DFT results

crystal, space group, system, theory, remark, result, experimental value
ZrCo6Ge4Si2, P-6m2, +3% biaxial strain in the (0001) plane, PET-OMat-S (machine-learned potential), -, atomic volume 13 A^3/atom, -
tetragonal GaTl2Zr, I4/mmm, -, OFR2, -, ΔHf -0.1 eV/atom, -
tetragonal Ga4Mn3PdY2, P-4m2, -, DFT (r2SCAN), -, S-wave velocity of the polycrystalline material 2.052 km/s; Debye characteristic temperature from elastic data 259.4 K, -
trigonal PtLaSbO6, P312, -0.8% (10-10) biaxial strain, HSE06+BSE, doubtful, electron–hole binding energy of the lowest direct excitonic state 1.789 eV, -
NiWO4, P2/c, +1% biaxial strain in the (010) plane, DFT-PBEsol, -, theoretical VBM–CBM gap 0.3 eV, "unstrained NiWO4 (wolframite, P2/c): band gap = 2.97 eV"
hexagonal Al2Cu3Ta, P6_3/mmc, -, SOGGA11, -, atomic volume 15 A^3/atom, -
Ni3In2Bi, P6/mmm, +0.75% biaxial strain in the (0001) plane, OFR2, -, atomic volume 18 A^3/atom, -
VMnFeGa, F-43m, +1.2% uniaxial strain along [111], PBEsol+DMFT, -, theoretical VBM–CBM gap 0.0 eV, -
cubic GaMn3, Fm-3m, external pressure of 1.5 GPa, DFT (r2SCAN), doubtful: the cell isn't fully relaxed, N(E) within ~0.2 eV of EF 0.786 states/eV per atom; mean Fermi speed 2.521 10⁵ m/s; spin polarization near the Fermi level -25.06 %; maximum site-projected spin moment 3.690 μB, "GaMn3 (D0_22, I4/mmm) at ambient pressure: ordered moment = 3.29 μB (for Mn, 2b site, total magnitude, tilted 21 deg from c-axis, neutron diffraction)"
orthorhombic InB3N4, Amm2, "+1.5% biaxial strain parallel to (010), zero out-of-plane strain", hybrid DFT (HSE06), doubtful: two programs disagree under PBEsol, electron effective mass m* 0.83 mₑ, -
monoclinic AlIn2P2As, Cm, in the unit cell of In2GaP2As, DFT-PBEsol, -, Debye characteristic temperature from elastic data 316.7 K, -
PbCdSe2, P3m1, at 6 GPa, hybrid DFT (HSE06), -, ΔV/V0 -11.96 %, -
tetragonal Ni4Co4N, I4/mmm, under uniaxial strain of +2.4% in the [001] direction, rev-vdW-DF2, -, theoretical VBM–CBM gap 0.0 eV, -
monoclinic Mo6WTa2, C2/m, -, hybrid DFT (HSE06), -, theoretical VBM–CBM gap 0.0 eV, -
monoclinic Hf2Zr2S7Se, Cm, external pressure of 2 GPa, DFT (r2SCAN), -, atomic volume 23 A^3/atom, -
tetragonal CdAu3, I4/mmm, -, hybrid DFT (HSE06), -, N(E) within ~0.2 eV of EF 0.246 states/eV per atom; mean Fermi speed 15.48 10⁵ m/s, -